Computed values

C7H3NO5W [P2_1/c] by r2SCAN+rVV10 -> volume 13.6 Å³ per atom
Ra3CdTa2O9 [P-3m1] by r²SCAN -> volume 15.0 Å³ per atom